Simulation summary

* 4H-SiC (P63mc), vanadium at the Si position next to F at the C position, lowest-energy structure taken separately for each charge: r2SCAN (remark: not checked against measurements) P_min (q = 0), lowest principal value of the elastic dipole tensor Pij (P > 0 for expansion) -1.1 eV, median of the three elastic dipole tensor eigenvalues for the defect with charge 0 (positive when the crystal tends to expand) 11.2 eV, highest principal component of the elastic dipole tensor, P_max (charge state 0, positive for expansion of the host) 29.0 eV
* gas-phase dissociation GeCl2(NMe2) → GeCl2 + NMe2: CCSD(T)//ωB97X-D3(BJ) (remark: not checked against measurements) ΔE_diss(0 K) 1.29 eV
* ordered Ga0.875Al0.125As (F-43m), Fe_i, ordered alloy: r²SCAN with HSE06 band edges (remark: a lower state may be missing; a charge may not be stable) q_max (stable charge states) 2 e
* zinc-blende GaP (F-43m), Ga on P's site, in its lowest form at each charge: r2SCAN (remark: the spin is unsure; not checked against measurements) defect relaxation volume for q = 0 7.9 Å³, lower bound over defect orientations of the formation energy change per unit tensile biaxial strain in the (001) plane, defect charge 0 -77 meV/%, upper bound over defect orientations of the formation energy change per unit tensile biaxial strain in the (001) plane, defect charge 0 -36 meV/%, minimum ∂E_form/∂ε over orientations, uniaxial tension along [110] with lateral relaxation, charge state 0 -70 meV/%, highest slope of formation energy vs. tensile strain among defect orientations, uniaxial stress along [110], charge 0 -6 meV/%
* gaseous AsH2(hmds), name: (bis(trimethylsilyl)amino)arsine: binary-encounter-Bethe (BEB) theory on G0W0 levels//ωB97X-D3(BJ) (remark: not checked against measurements) k_ion (Maxwellian electrons, kBT = 2 eV) 8.8e-16 m³/s, k_ion (Maxwellian electrons, kBT = 3 eV) 7.2e-15 m³/s, k_ion (Maxwellian electrons, kBT = 5 eV) 4.7e-14 m³/s, k_ion (Maxwellian electrons, kBT = 10 eV) 2.4e-13 m³/s
* reaction Rh(cod)(Cp)* → Rh(cyclo[CCH2CH2CHCHCH2CH2CH])(Cp)* + H* on Rh(211) precovered with 7.9 O per nm², 1.78 nm² cell, cod: 1,5-cyclooctadiene: harmonic transition-state theory on RPBE//rev-vdW-DF2 (remark: the surface itself rearranges; the layer rearranges into a higher form than its reference, and a lower one may exist; an adsorbate's ring lies on the surface, and has nearly left its metal; the barrier may be too high, as the path starts above the reactants' lowest state; may be too fast, as any rise to the separated fragments isn't counted; the reactant is unbound in this method, so this means little) log₁₀ of the forward rate constant kf (s⁻¹) at 200 °C 8.6, log₁₀ of the forward rate constant kf (s⁻¹) at 300 °C 9.4, log₁₀ of the forward rate constant kf (s⁻¹) at 400 °C 10.1
* Si/Ti-terminated (0001) face of Ti5Si3 with one hydrogen atom substituted at a top-layer silicon site, including vacancy formation, with H sitting at the side of the vacancy: BEEF-vdW on rescaled rev-vdW-DF2 geometries (remark: the same calculation in rev-vdW-DF2 missed its lab check on pure metals; not fully relaxed; metastable, as the impurity lies lower away from the site) ΔE_sub for H replacing Si, gas-phase ½ H2 and solid Si references 1.45 eV, segregation energy relative to the equivalent site 5.1 Å below the surface (negative if this site is favored) -1.65 eV
* polar orthorhombic HfO2 (Pca21), nearest-neighbor Si_Hf–N_O pair, charge 0, spin 1/2, on the O site with 3 Hf at a mean 2.10 Å, about C1 symmetry, nucleus: O with 1 Si at 1.97 Å and 3 Hf at 2.14 to 2.30 Å, 2.64 Å from the atom with the most spin: PBEsol on HSE06 geometries (remark: this charge is never the stable one; the electron may be partly the host's own) a_iso(¹⁷O) -6.95 MHz, uniaxial hyperfine constant b of the oxygen-17 nucleus (A∥ = a + 2b) -4.68 MHz, CQ(¹⁷O) -1.71 MHz, N↑ − N↓ in the atom's Voronoi cell 0.028 electrons